Computed values

formula  space group  case  theory  remark  result
C19Cr2Fe3O19Sb2  P-1, triclinic  -3% uniaxial strain along [010], other dimensions held  DFT (LDA)  doubtful  hole mass (harmonic mean over directions) 3.889 m_e
Co5Si3  Cmmm, orthorhombic  -  optB88-vdW  -  calculated band gap 0.00 eV
CoFeTaTi  F-43m, cubic  -3% biaxial strain in the (001) plane  LDA (VWN)  -  net moment 0.00 μB per atom
RuCr3Mn2Ta2  Pmmm, orthorhombic  -  PBEsol+SOC  doubtful  net moment 0.26 μB per atom
MnAs2O6  P-31m, trigonal  on the lattice of MnSb2O6  hybrid DFT (HSE06)  -  calculated band gap 1.72 eV
VNbBr6  P-31m, trigonal  -  r2SCAN+D3(BJ)  -  energy of formation -1.33 eV per atom
HfAg2SSe2  C2/m, monoclinic  -  DFT (PBEsol)  -  onset of strong absorption (10 per μm) 1.633 eV; reflectance at 589 nm 37.65 %; refractive index at 589 nm 3.883; extinction coefficient at 589 nm 1.032; refractive index at 193 nm 2.043; extinction coefficient at 193 nm 1.713
C52H46S4  P-1, triclinic  -  DFT (LDA)  doubtful: it includes the strain energy of another functional's geometry  energy of formation 0.02 eV per atom
Bi2In2Au5Co  P3m1, trigonal  -  TPSS  doubtful  density of states within about 0.2 eV of the Fermi level 0.445 states/eV per atom
LiAg2  Fd-3m  -  DFT (PBEsol)  -  lowest optical phonon at the zone centre (negative if imaginary) 22.69 cm⁻¹
AlMg2SbN4  Pmn2_1, orthorhombic  -0.75% uniaxial strain along [001]  hybrid DFT (HSE06)  -  volume 12.4 Å³ per atom
CuNi2Ir3  P3m1, trigonal  -  DFT (r2SCAN)  doubtful: it includes the strain energy of another functional's geometry  energy of formation 0.10 eV per atom
InAl3P3Sb  Pmm2  +1% uniaxial strain along [001]  HSE06@PBE  -  calculated band gap 1.48 eV
ordered Al0.2Sc0.8N  R-3m, rhombohedral  -  DFT (r2SCAN)  -  mean electron mass 0.29 electron masses
Zr3NbMg2C2  P-6m2  -  DFT (r2SCAN)  -  density 4.989 g/cm³; mean distance to the nearest neighbour 2.504 Å; lattice constant a 3.288 Å; lattice constant c 31.22 Å
Ni7Mn  P-6m2, hexagonal  -  PBEsol+SOC  -  density of states within about 0.2 eV of the Fermi level 1.452 states/eV per atom; largest spin moment on one atom 3.165 μB; largest orbital moment on one atom, in size 0.062 μB